Within PBEsol on r2SCAN geometries, an Cu atom inserted into amorphous Y$_{2}$O$_{3}$ (charge state q = 0, arithmetic mean over cells) (remark: not checked against measurements; a learned potential made the glass; charge or spin leaves the guest in some cells) is found to have a barrier to migrate 10 Å from its lowest site of 2.57 eV.

Within r2SCAN+rVV10 on r2SCAN geometries, an Al atom inserted into amorphous AlN (charge state q = 0, arithmetic mean over cells) (remark: not checked against measurements; a learned potential made the glass; charge or spin leaves the guest in some cells; an electronic state is unsure; a lower path may be missing) is found to have a barrier to migrate 10 Å from its lowest site of 3.50 eV.

Within HSE06 on r2SCAN geometries, an In atom inserted into amorphous Si$_{4}$O$_{5}$N$_{2}$ (charge state q = +1, arithmetic mean over cells) (remark: not checked against measurements; a learned potential made the glass) is found to have a barrier to migrate 10 Å from its lowest site of 2.27 eV.

Within DD-PBE0 on r2SCAN geometries, an extra Cu atom in organosilicate glass (SiCOH) with one methyl group to three Si (charge state q = +1, arithmetic mean over cells) (remark: not checked against measurements; the glass is a bond-switching model) is found to have a barrier to migrate 10 Å from its lowest site of 0.72 eV.

an extra Na atom in densified amorphous SiO$_{2}$ (charge state q = +1, arithmetic mean over cells) was studied in r2SCAN+rVV10 on r2SCAN geometries (remark: not checked against measurements; the glass is a bond-switching model), where its barrier to migrate 10 Å from its lowest site equals 0.96 eV.

Within r2SCAN meta-GGA, an extra Zn atom in organosilicate glass (SiCOH) with one methyl group to three Si (charge state q = 0, arithmetic mean over cells) (remark: not checked against measurements; the glass is a bond-switching model) is found to have a barrier to migrate 10 Å from its lowest site of 0.61 eV.

Within PBEsol on r2SCAN geometries, a single interstitial Cu atom in a-SiBCN:H with 8% H (charge state q = +1, arithmetic mean over cells) (remark: not checked against measurements; the glass is a bond-switching model; the guest binds to a flaw of the glass in some cells; may be too low, as a lower state was found) is found to have a barrier to migrate 10 Å from its lowest site of 1.97 eV.

Within r2SCAN meta-GGA, an extra Ru atom in organosilicate glass (SiCOH) with two methyl groups to three Si (charge 0, mean over cells) (remark: not checked against measurements; the glass is a bond-switching model; a saddle is unconfirmed; a lower path may be missing; an electronic state is unsure) is found to have a barrier to migrate 10 Å from its lowest site of 3.39 eV.

Within r2SCAN+rVV10 on r2SCAN geometries, a single extra Ru atom in B- and P-containing silicate glass (BPSG) with 3 B and 2 P per 14 Si (charge state q = 0, arithmetic mean over cells) (remark: not checked against measurements; the glass is a bond-switching model) is found to have a barrier to migrate 10 Å from its lowest site of 1.84 eV.

an interstitial Sc solute atom in hydrogenated amorphous silicon carbonitride SiCN:H (39% H) (charge state q = +1, arithmetic mean over cells) was studied in DD-PBE0 on r2SCAN geometries (remark: not checked against measurements; the glass is a bond-switching model; an electronic state is unsure), where its barrier to migrate 10 Å from its lowest site equals 4.05 eV.

an Ca atom inserted into amorphous Ta$_{2}$O$_{5}$ (charge state q = +2, arithmetic mean over cells) was studied in r2SCAN meta-GGA (remark: not checked against measurements; a learned potential made the glass), where its barrier to migrate 10 Å from its lowest site equals 2.58 eV.

an extra Ru atom in amorphous Si2N2O (charge 0, mean over cells) was studied in r2SCAN meta-GGA (remark: not checked against measurements; a learned potential made the glass; the guest binds to a flaw of the glass in some cells), where its barrier to migrate 10 Å from its lowest site equals 3.01 eV.

an Li atom inserted into amorphous Zr$_{2}$Al$_{2}$O$_{7}$ (charge state q = +1, arithmetic mean over cells) was studied in PBEsol on r2SCAN geometries (remark: not checked against measurements; a learned potential made the glass), where its barrier to migrate 10 Å from its lowest site equals 1.90 eV.

one extra Li atom in phosphosilicate glass whose P:Si atomic ratio is 1:8 (charge state q = +1, arithmetic mean over cells) was studied in PBEsol on r2SCAN geometries (remark: not checked against measurements; the glass is a bond-switching model), where its barrier to migrate 10 Å from its lowest site equals 0.79 eV.

an Na atom inserted into amorphous InGaZnO$_{4}$ (charge state q = +1, arithmetic mean over cells) was studied in r2SCAN+rVV10 on r2SCAN geometries (remark: not checked against measurements; a learned potential made the glass), where its barrier to migrate 10 Å from its lowest site equals 2.01 eV.

Within PBEsol on r2SCAN geometries, an Ru atom inserted into amorphous Nb$_{2}$O$_{5}$ (charge state q = 0, arithmetic mean over cells) (remark: not checked against measurements; a learned potential made the glass) is found to have a barrier to migrate 10 Å from its lowest site of 2.36 eV.

Within DD-PBE0 on r2SCAN geometries, an extra Ba atom in amorphous InGaZnO4 (charge +2, mean over cells) (remark: not checked against measurements; a learned potential made the glass; a lower path may be missing) is found to have a barrier to migrate 10 Å from its lowest site of 4.26 eV.

an extra sodium atom in amorphous SiO$_{2}$ with an OH content of one group per six Si atoms (charge state q = +1, arithmetic mean over cells) was studied in PBEsol on r2SCAN geometries (remark: not checked against measurements; the glass is a bond-switching model), where its barrier to migrate 10 Å from its lowest site equals 0.52 eV.

Within HSE06 on r2SCAN geometries, an Cu atom inserted into amorphous TiO$_{2}$ (charge state q = +2, arithmetic mean over cells) (remark: not checked against measurements; a learned potential made the glass; a lower path may be missing) is found to have a barrier to migrate 10 Å from its lowest site of 1.91 eV.

an extra lithium atom in fluorosilicate glass (SiOF) with F content of 7% (charge state q = +1, arithmetic mean over cells) was studied in r2SCAN meta-GGA (remark: not checked against measurements; the glass is a bond-switching model), where its barrier to migrate 10 Å from its lowest site equals 0.68 eV.

an Y atom inserted into amorphous SiO$_{2}$ (charge state q = +1, arithmetic mean over cells) was studied in r2SCAN+rVV10 on r2SCAN geometries (remark: the same calculation in r2SCAN missed its lab check; a learned potential made the glass; a lower path may be missing), where its barrier to migrate 10 Å from its lowest site equals 3.42 eV.

Within r2SCAN+rVV10 on r2SCAN geometries, an interstitial Rb solute atom in hydrogenated amorphous silicon carbonitride SiCN:H (39% H) (charge state q = +1, arithmetic mean over cells) (remark: not checked against measurements; the glass is a bond-switching model) is found to have a barrier to migrate 10 Å from its lowest site of 0.84 eV.

an interstitial Ga atom in hydrogenated amorphous silicon containing 10 at.% hydrogen (charge state q = +1, arithmetic mean over cells) was studied in r2SCAN meta-GGA (remark: not checked against measurements; a learned potential made the glass; a saddle is unconfirmed; may be too low, as a lower state was found), where its barrier to migrate 10 Å from its lowest site equals 2.36 eV.

Within r2SCAN meta-GGA, an K atom inserted into amorphous MgSiO$_{3}$ (charge state q = +1, arithmetic mean over cells) (remark: not checked against measurements; a learned potential made the glass; a lower path may be missing) is found to have a barrier to migrate 10 Å from its lowest site of 2.90 eV.